Q: What does r2SCAN meta-GGA give for Pu1 Zn2 in Fd$\bar{3}$m?
A: The plasma frequency is 2.43 eV, the rms Fermi velocity is 2.40 ×10⁵ m/s and the resistivity times mean free path is 23.6 ×10⁻¹⁶ Ω m².